DFT results

At the HISS level, O vacancy with added F near the amorphous Al2O3/amorphous SiO2 interface (5.2 Å into the amorphous Al2O3 from interface 1) (remark: one site in one model; a nearby site is lower; a lower state of another sort isn't counted; includes a wider rearrangement of the stack; a lower structure may be missing; not checked against measurements) shows a F binding energy with EF at the valence band edge of a-Al2O3 (free-atom reference, positive = bound) of 2.58 eV and a fluorine binding energy (positive when bound, relative to the free atom) for a midgap Fermi level in amorphous Al2O3 of 5.83 eV. At the HSE level, a regular Ge-Ge bond with an added F atom near the nitrided GeO2/Ge(001) interface (1.1 Å into the Ge from interface 2) (remark: one site in one model; not checked against measurements) shows an E_bind of F (isolated-atom reference, positive = stable against loss of the atom), same charge 0 with and without the atom of 2.63 eV, a F binding energy with respect to the isolated atom, Fermi energy at the valence-band edge of Ge (positive if binding is favourable) of 3.41 eV and an E_bind (isolated F atom reference, EF = EV + Eg/2 of Ge, > 0 if bound) of 3.07 eV. According to HSE, the F-decorated V_O near the interface of Al-doped HfO2/SiO2 on Si(001) (0.5 Å into the amorphous SiO2 from interface 2, the first interface of SiO2 with HfO2) (remark: one site in one model; includes a wider rearrangement of the stack; not checked against measurements) has an E_bind of F (isolated-atom reference, positive = stable against loss of the atom), same charge +1 with and without the atom of 6.91 eV and a F binding energy with respect to the isolated atom, Fermi energy at the valence-band edge of Si (positive if binding is favourable) of 5.47 eV. According to r²SCAN, a Si dangling bond plus F, back-bonded to two Si and one O, near the interface of a Hf0.5Zr0.5O2/SiO2 stack on Si(001) (0.5 Å into the Si from interface 4, the lower (001) face of Si against SiO2) (remark: one site in one model; the site was built around H, so may be tight; a lower structure may be missing; not checked against measurements) has an E_bind of F (isolated-atom reference, positive = stable against loss of the atom), same charge 0 with and without the atom of 6.36 eV, a F binding energy with respect to the isolated atom, Fermi energy at the valence-band edge of Si (positive if binding is favourable) of 6.36 eV, an E_bind (isolated F atom reference, EF = EV + Eg/2 of Si, > 0 if bound) of 6.36 eV and an E_bind (isolated F atom reference, EF = E_CBM(Si), > 0 if bound) of 6.36 eV.